Computed values

compound & space group & case & method & Li capacity of the first reduction step [mAh/g] \\
\hline
NpPuO4 & P4/mmm & metal: Li & DFT (r2SCAN) & 20 \\